Computed values

| compound | space group | case | functional | remark | energy of substitution [eV] |
|---|---|---|---|---|---|
| Al2C | P-3m1 | Sn atom occupying an Al lattice site, 1 in 18 | DFT-HSE06 | doubtful: it includes the strain energy of another functional's geometry | 1.67 |
| BaWN3 | P1 | S substituting for N (site 5 of 6), 1 in 18 | r2SCAN+rVV10 | - | 0.37 |